Computed values

Calculations on thermal ALD growth of Ir on the Ir(211) substrate with an Ir(MeCp)(chd) half-cycle followed by the NH3 half-cycle (doses: 10 Pa for 2 s then 100 Pa for 10 s, with 5 s purges, chd: 1,3-cyclohexadiene) with a mean-field microkinetic model on r2SCAN+rVV10//rev-vdW-DF2 (worse than guessing on published processes) (remark: this model missed its lab check; every site acts as a step edge in the model; the precursor already loosens a ligand as it lands; the model has no sink for the precursor's carbon, so any that stays limits growth; no growth of Ir, with solid C favoured; that may be false, as this functional puts deposition too far uphill; not yet steady; may be a numerical spike) yield a net growth per cycle of iridium at a deposition temperature of 100 °C of 0.015 atoms/nm².